Computed values

Po3Ra(100) slab [P4/mbm], d_slab = 16.5 Å; r2SCAN; surface energy: 0.25 J/m2
AsCuSe(100) slab [Pnma], d_slab = 11.6 Å; PET-OMAD-S (machine-learned potential); surface energy: 0.37 J/m2
NiTi(010) slab [Pnma], d_slab = 8.1 Å; r2SCAN; surface energy: 2.40 J/m2
Nb4Pt(100) slab [Fmmm], d_slab = 6.9 Å; mBEEF (remark: doubtful: it includes the strain energy of another functional's geometry); surface energy: 2.55 J/m2
rutile O2Sn(101) slab [P4_2/mnm], d_slab = 8.0 Å; PBEsol+D3(BJ) (remark: doubtful: it includes the strain energy of another functional's geometry); surface energy: 2.00 J/m2
Cs2CaI4 [I4/mmm], (100) surface, 12.1 Å film; SevenNet-0 (machine-learned potential); surface energy: 0.05 J/m2
CsH2O2P(100) slab [Pnma], d_slab = 12.7 Å; WC (remark: doubtful: it includes the strain energy of another functional's geometry); surface energy: 0.12 J/m2
AlNO2Zn2(100) slab [Cmc2_1], d_slab = 4.7 Å; PBEsol+D3(BJ) (remark: doubtful: it includes the strain energy of another functional's geometry); surface energy: 1.44 J/m2
Mo2V(001) slab [C2/m], d_slab = 17.4 Å; LDA (remark: doubtful: it includes the strain energy of another functional's geometry); surface energy: 3.30 J/m2
MoRhTaTi(110) slab [F-43m], d_slab = 8.8 Å; HSEsol+SOC (remark: doubtful: it includes the strain energy of another functional's geometry); surface energy: 3.07 J/m2
AlO4W(010) slab [Cmmm], d_slab = 10.0 Å; LDA (remark: doubtful: it includes the strain energy of another functional's geometry); surface energy: 1.28 J/m2
Pd5Sc4Y(101) slab [P4/mmm], d_slab = 9.8 Å; HSE06 (remark: doubtful: it includes the strain energy of another functional's geometry); surface energy: 1.53 J/m2
IrNi(100) slab [I4_1/amd], d_slab = 5.4 Å; vdW-DF-C09 (remark: doubtful: it includes the strain energy of another functional's geometry); surface energy: 3.59 J/m2
Co2CuSc4(0001) slab [R-3m], d_slab = 14.1 Å; HSE06 (remark: doubtful: it includes the strain energy of another functional's geometry); surface energy: 1.16 J/m2
Al3Co4Fe(110) slab [P4/mmm], d_slab = 10.0 Å; PBEsol; surface energy: 2.44 J/m2
BiCaPd(100) slab [Pnma], d_slab = 11.1 Å; r2SCAN; surface energy: 0.81 J/m2
Tl2TiCl2Br4 [C2/m], (110) surface, 11.5 Å film; vdW-DF2 (remark: doubtful: it includes the strain energy of another functional's geometry); surface energy: 0.14 J/m2
Co2Ge2Y(100) slab [P4/nmm], d_slab = 6.0 Å; SG4; surface energy: 1.76 J/m2
AgCa6Ga5(010) slab [Cmmm], d_slab = 15.3 Å; PBEsol; surface energy: 0.78 J/m2
BiFO2Pb(100) slab [P2_1/m], d_slab = 12.3 Å; r2SCAN; surface energy: 0.30 J/m2
In5TaTi6(010) slab [Cmmm], d_slab = 6.6 Å; PBEsol; surface energy: 1.45 J/m2
CaMg2S3(11-20) slab [P-3m1], d_slab = 9.4 Å; N12; surface energy: 0.89 J/m2
Mg2Zr2Ti [I4/mmm], (110) surface, 8.5 Å film; PBEsol; surface energy: 1.46 J/m2
Ga3NPSb [P3m1], (11-20) surface, 5.6 Å film; r2SCAN; surface energy: 0.36 J/m2
Ag2GeMgO4(100) slab [I-4], d_slab = 7.5 Å; HSE12s (remark: doubtful: it includes the strain energy of another functional's geometry); surface energy: 1.09 J/m2
In2Pt(311) slab [Fm-3m], d_slab = 9.6 Å; N12 (remark: doubtful: it includes the strain energy of another functional's geometry); surface energy: 1.08 J/m2
Ta2RuCoSi2 [R-3m], (11-20) surface, 5.9 Å film; PBEsol; surface energy: 2.17 J/m2
Ca6GaAl [I4/mmm], (100) surface, 5.2 Å film; PBEsol; surface energy: 0.60 J/m2
NiP2Zr2(10-10) slab [P6_3/mmc], d_slab = 9.7 Å; PBEsol; surface energy: 2.37 J/m2
CaRhSn2(001) slab [Cmcm], d_slab = 14.9 Å; SCAN+rVV10 (remark: doubtful: it includes the strain energy of another functional's geometry); surface energy: 1.12 J/m2
AgF2Ni(11-20) slab [R-3m], d_slab = 7.3 Å; r2SCAN; surface energy: 0.73 J/m2
Ba5AgZn4 [P4/mmm], (110) surface, 8.5 Å film; HISS (remark: doubtful: it includes the strain energy of another functional's geometry); surface energy: 0.44 J/m2